Task: estimate the r²SCAN+D3(BJ)-ATM result for P incorporated on the C sublattice (next to 3 Nb and 1 Si) in C2 Nb1 Si1 (space group #186) (1 of 16 replaced).
Answer: density of states within about 0.4 eV of the Fermi level 0.374 states/eV per atom

Q: What does optB88-vdW give for cubic perovskite BaNbO3 (space group #221)?
A: The density of states within about 0.4 eV of the Fermi level is 0.249 states/eV per atom.

Task: estimate the r²SCAN+SOC result for a neutral Zr vacancy (5-fold site) in N5 Nb5 Ta1 Zr2 (space group #25) (26 atoms per supercell).
Answer: density of states within about 0.4 eV of the Fermi level 0.516 states/eV per atom

Q: What does GGA-PBEsol give for In incorporated on the Si sublattice in Al2 Si2 Sr1 (space group #164) (1 of 12 replaced)?
A: The density of states within about 0.4 eV of the Fermi level is 0.221 states/eV per atom.

Q: What does GGA-PBEsol give for C2 Cr1 Mo1 (space group #164)?
A: The density of states within about 0.4 eV of the Fermi level is 0.459 states/eV per atom.

Task: estimate the DFT-LDA result for Cd incorporated on the Al sublattice in Al1 Si1 Sr1 (space group #187) (1 of 8 replaced).
Answer: density of states within about 0.4 eV of the Fermi level 0.390 states/eV per atom

Task: estimate the r²SCAN result for B2 CoAl (space group Pm-3m).
Answer: density of states within about 0.4 eV of the Fermi level 0.366 states/eV per atom

Q: What does GFN1-xTB (tight binding) give for Nb1 O8 Ti3 (space group #10)?
A: The density of states within about 0.4 eV of the Fermi level is 0.331 states/eV per atom.

Task: estimate the GGA-PBEsol result for Ni3In2S2 (space group R-3m).
Answer: density of states within about 0.4 eV of the Fermi level 0.477 states/eV per atom

Q: What does vdW-DF-C09 give for Mg incorporated on the In sublattice in Ga2 In1 P2 Sb1 (space group #156) (1 of 4 replaced)?
A: The density of states within about 0.4 eV of the Fermi level is 0.125 states/eV per atom.

Task: estimate the r²SCAN result for Fe4Co3NiAl8 (space group Pm-3m) (remark: doubtful).
Answer: density of states within about 0.4 eV of the Fermi level 0.468 states/eV per atom

Q: What does PBEsol+D3(BJ) give for ilmenite silver bismuthate?
A: The density of states within about 0.4 eV of the Fermi level is 0.668 states/eV per atom.

Q: What does r²SCAN give for Sc incorporated on the Ca sublattice in Ca1 Ge1 Hg1 Sb2 (space group #187) (12.5% Sc-doped) (remark: doubtful: the cells may differ in a second way, such as a distortion that only some of them made, so their differences needn't come from the stated change)?
A: The density of states within about 0.4 eV of the Fermi level is 0.397 states/eV per atom.

Q: What does GGA-PBEsol give for Se substituting for N (next to 4 Hf and 2 Nb) in Hf3NbN4 (space group Pm-3m) (25% Se)?
A: The density of states within about 0.4 eV of the Fermi level is 0.456 states/eV per atom.

Task: estimate the r²SCAN result for Zr substituting for Nb (8-fold site) in Nb2W2Mo (space group Cm) (25% Zr).
Answer: density of states within about 0.4 eV of the Fermi level 0.672 states/eV per atom

Q: What does GGA-PBE give for a neutral La vacancy (15-fold site) in La2GeSi (space group Amm2) (32-atom cell)?
A: The density of states within about 0.4 eV of the Fermi level is 0.800 states/eV per atom.

Task: estimate the GGA-PBE result for Ag3 Ga2 Li3 (space group #187).
Answer: density of states within about 0.4 eV of the Fermi level 0.338 states/eV per atom

Q: What does LAK give for O incorporated on the N sublattice in Hf1 N2 W1 (space group #187) (12.5% O-doped)?
A: The density of states within about 0.4 eV of the Fermi level is 0.259 states/eV per atom.

Q: What does GGA-PBE give for Ta incorporated on the Mo sublattice (next to 8 Mo, 5 Nb and 1 Ti) in Mo5 Nb2 Ti1 (space group #8) (doped with 20% tantalum, biaxially strained by -2.4% in the ordered crystal's own (001) plane)?
A: The density of states within about 0.4 eV of the Fermi level is 0.797 states/eV per atom.

Task: estimate the r²SCAN result for D0c Pt3Al.
Answer: density of states within about 0.4 eV of the Fermi level 0.477 states/eV per atom

Q: What does GGA-PBE give for P substituting for S (next to 4 Hf and 1 Zr) in HfZrGe2S2 (space group P4mm) (1 in 8)?
A: The density of states within about 0.4 eV of the Fermi level is 0.168 states/eV per atom.

Task: estimate the GGA-PBE result for hafnium mononitride (space group #71).
Answer: density of states within about 0.4 eV of the Fermi level 0.297 states/eV per atom

Task: estimate the SCAN result for Mo substituting for Nb in NbRh (space group P4/mmm) (1 in 16).
Answer: density of states within about 0.4 eV of the Fermi level 0.762 states/eV per atom

Task: estimate the r²SCAN result for a neutral Mg vacancy in Mg2 Sc1 (space group #194) (24 atoms per supercell).
Answer: density of states within about 0.4 eV of the Fermi level 1.000 states/eV per atom